At the MACE-MPA-0 (machine-learned potential) level, Hf2PdN [Cmcm] (uniaxially strained by +1% along [100]) shows a volume of 15 Å^3/atom.